Calculations on CsK2 (Fd-3m) with r2SCAN meta-GGA yield a density of 1.26 g/cm³ and a cohesive energy of 0.80 eV/atom. With r2SCAN meta-GGA, we obtain for the (103) surface of tetragonal SmCu₂Si₂ (samarium copper silicide) (I4/mmm) a work function of 4.09 eV. Calculations on orthorhombic BiGa₃Ge₁₁Hf₈Te (Amm2) with r2SCAN meta-GGA yield a net moment of 0.00 μB/atom. Calculations on rhombohedral Mg₃VS₄ (magnesium vanadium sulfide) (R3̄m) with r2SCAN+rVV10 yield a bulk modulus of 85 GPa. Calculations on tetragonal CaF₄La₂O₂ (I4/mmm) with HSE06 hybrid DFT yield a theoretical least direct gap of 6.35 eV. With r2SCAN meta-GGA, we obtain for trigonal Tl₂CdO₂ (thallium cadmium oxide) (P3̄m1) an energy of formation of -0.89 eV/atom. Calculations on orthorhombic Ba₂C₂N₂NbTa (Pmma) with r2SCAN meta-GGA yield a net moment of 0.00 μB/atom. With HSE06 hybrid DFT, we obtain for trigonal Ag₂HfO₆Te (P3̄1c) a theoretical band gap of 2.51 eV. With r2SCAN meta-GGA, we obtain for Cu in dilute solid solution in orthorhombic Hf₃N₂ (hafnium nitride) (Immm) a heat of solution of Cu of 2.44 eV, a heat of solution of Cu at saturation of 2.94 eV, a change of volume by one atom of Cu of 13.4 Å³ and an excess of the heat at saturation over that from the element of 0.50 eV. With r2SCAN meta-GGA, we obtain for the (0001) surface of trigonal Mg₁₁V₁₀O₂₁ (magnesium vanadium oxide) (P3̄m1) a surface energy of 3.31 J/m2. Calculations on the (110) surface of cubic Ni-Cu-Zn-Ga compound NiCuZnGa (F4̄3m) with the study of adsorption in HSE06+D4 (starting from r2SCAN's structures) yield an adsorption energy of H by HSE06+D4 of -0.36 eV. With r2SCAN+rVV10, we obtain for Hf2SiAs3 (P-4m2) a net moment of 0.00 μB/atom. With r2SCAN meta-GGA, we obtain for the (001) surface of SmScS3 (Pnma) a surface energy of 0.84 J/m2. With HSE06 hybrid DFT, we obtain for orthorhombic Li₂NaO₇P₂Tl (C222₁) a theoretical band gap of 5.86 eV. Calculations on Li8PbBi2ZnO12 (P2) with G0W0 with spin-orbit coupling yield a theoretical band gap of 2.40 eV. With HSE06 hybrid DFT, we obtain for Ge4Se7F2 (C2221) a theoretical least direct gap of 2.65 eV. With r2SCAN meta-GGA, we obtain for the (116) surface of tetragonal Li-Mg-Cu-Al compound LiMgCuAl (I4̄m2) a surface energy of 0.98 J/m2. Calculations on the (11-20) surface of Mn2Ru3Sn (P-3m1) with RPBE yield an adsorption energy of N by RPBE of -1.02 eV, an adsorption energy of O by RPBE of -0.68 eV and an adsorption energy of N less that of O by RPBE of -0.34 eV. Calculations on tetragonal Se₂Si₁₃ (P4̄m2) with r2SCAN+rVV10 yield a volume of 21.2 Å³/atom. With r2SCAN meta-GGA, we obtain for hexagonal In₄Hf₉N₆ (indium hafnium nitride) (P6̄m2) a bulk modulus of 167 GPa. Calculations on Y5GaS4 (Cmcm) with r2SCAN+rVV10 yield an energy of formation of -2.00 eV/atom. Calculations on rhombohedral FO₃SeY₃ (R3̄m) with r2SCAN+rVV10 yield an energy of formation of -3.71 eV/atom. Calculations on orthorhombic TiTa₆CrP₈ (titanium tantalum chromium phosphide) (Cmm2) with DFT (PBEsol) yield a bulk modulus of 207 GPa. With r2SCAN+rVV10, we obtain for the (101̄) surface of monoclinic NaSe₂Si (P2/c) (remark: may be polar) a surface energy of 0.59 J/m2.